{"compound": "Zr-substituted anatase TiO2 (1 Zr on Ti sites per 8 formula units)", "system": "(101) film at 0% biaxial strain, space group P-42m", "method": "DD-PBE0 on r2SCAN+rVV10 geometries", "remark": "not checked against measurements", "calculated energy band gap [eV]": 3.56}